Computed values

According to DFT-PBE, the ordered Hf0.5Zr0.5O2(100) surface in Pmmn (7.2 Å film) has a calculated min. direct gap of 3.643 eV.
According to RPBE, the (100) surface of InGaTe5 in I-4 (4.0 Å film) (remark: doubtful: the gap is so narrow that the bands may be crossed or inverted) has a calculated min. direct gap of 0.261 eV.
According to DFT-PBEsol, the Al5InP3As3(010) surface in Cm (17.9 Å film) has a calculated min. direct gap of 1.427 eV.
At the HSE06@PBE level, a sheet of PAsO4 in Pnma (1 layer) shows a calculated min. direct gap of 6.244 eV.
At the DFT-r2SCAN level, a 2D slab of HfZrO3Te in Pmm2 (2 layers) shows a calculated min. direct gap of 1.397 eV.
According to HSE03, a 2D slab of BiSbSTe2 in R3m (2 layers) has a calculated min. direct gap of 0.703 eV.
According to DFT-PBE, the (010) surface of In2AlAs3 in Cc (6.4 Å film) has a calculated min. direct gap of 0.824 eV.
According to HSE06@PBE, a 2D slab of In3Se2S in Cm (1 layer) has a calculated min. direct gap of 2.544 eV.